hybrid DFT (HSE06) gives vanadium on Mo's site beside O on S's site in free-standing monolayer 2H-MoS2 (remark: such sites, shapes and spins missed their lab check) a nearest-neighbour O–V distance in charge state -1 of 1.97 angstrom and a net atomic charge of O from Bader analysis, charge state -1 of -1.10 e.